{"compound": "La₂CrCoO₆", "space_group": "R3̄", "method": "DFT-HSE06", "reciprocal of the direction-averaged inverse hole effective mass [m0]": 2.538, "maximum zone-centre phonon frequency ω_max of the modelled cell [cm-1]": 729.2, "maximum local spin moment [μB]": 3.179, "energy of mixing ΔE_mix (reference states: LaCoO₃ and LaCrO₃, both in space group R3̄c) [meV atom⁻¹]": 3.209}
{"compound": "In3Ga2AlN6", "space_group": "Pmm2", "method": "DFT-r2SCAN", "reciprocal of the direction-averaged inverse hole effective mass [m0]": 0.296}
{"compound": "InGaTeS₂", "space_group": "Cmc2₁", "method": "r²SCAN+D3(BJ)+SOC", "remark": "doubtful", "reciprocal of the direction-averaged inverse hole effective mass [m0]": 0.613}
{"compound": "Si₄Se₇S", "space_group": "P3m1", "method": "DFT (LDA)", "remark": "doubtful: the gap is so narrow that the bands may be inverted", "reciprocal of the direction-averaged inverse hole effective mass [m0]": 0.369}
{"compound": "LiCaN", "space_group": "P4₂/mmc", "method": "DFT (LDA)", "reciprocal of the direction-averaged inverse hole effective mass [m0]": 0.556}
{"compound": "CaMg₂P₂O₈", "space_group": "R3̄", "method": "DFT-PBEsol", "remark": "doubtful", "reciprocal of the direction-averaged inverse hole effective mass [m0]": 3.179}
{"compound": "Ca₄PBiBr₂", "space_group": "P2/m", "method": "DFT-r2SCAN", "reciprocal of the direction-averaged inverse hole effective mass [m0]": 0.469}
{"compound": "Ga₃AlBP₅", "space_group": "R3m", "method": "DFT-PBEsol", "reciprocal of the direction-averaged inverse hole effective mass [m0]": 0.251, "modulus of rigidity (Hill average) [GPa]": 55.60, "E_VRH [GPa]": 139.1, "C11 [GPa]": 165.7, "C12 [GPa]": 54.61}
{"compound": "K₂C₄N₄IBr", "space_group": "C2/m", "method": "SCAN+rVV10", "remark": "doubtful", "reciprocal of the direction-averaged inverse hole effective mass [m0]": 1.710}
{"compound": "LiScC", "space_group": "F4̄3m", "method": "DFT-PBEsol", "reciprocal of the direction-averaged inverse hole effective mass [m0]": 0.905, "modulus of rigidity (Hill average) [GPa]": 68.07, "E_VRH [GPa]": 169.7, "C11 [GPa]": 260.3, "C12 [GPa]": 37.30}
{"compound": "BeHgS2", "space_group": "P-4m2", "method": "DFT-r2SCAN", "reciprocal of the direction-averaged inverse hole effective mass [m0]": 0.359}
{"compound": "ScInAlN₃", "space_group": "P3m1", "method": "TPSS", "reciprocal of the direction-averaged inverse hole effective mass [m0]": 0.677}
{"compound": "K3Sc3TeSe5", "space_group": "Cm", "method": "DFT-r2SCAN", "reciprocal of the direction-averaged inverse hole effective mass [m0]": 0.408, "maximum zone-centre phonon frequency ω_max of the modelled cell [cm-1]": 272.5, "energy of mixing ΔE_mix (reference states: KScSe₂ and KScTe₂, both in space group R3̄m) [meV atom⁻¹]": 11.43}
{"compound": "Zn₄S₃Te", "space_group": "I4̄2m", "method": "vdW-DF3-opt1", "reciprocal of the direction-averaged inverse hole effective mass [m0]": 0.297}
{"compound": "Ca₄Ga₆O₁₃", "space_group": "I4̄3m", "method": "DFT-r2SCAN", "remark": "doubtful", "reciprocal of the direction-averaged inverse hole effective mass [m0]": 6.981}
{"compound": "InAlO₃", "space_group": "R3m", "method": "DFT (LDA)", "remark": "doubtful", "reciprocal of the direction-averaged inverse hole effective mass [m0]": 1.458}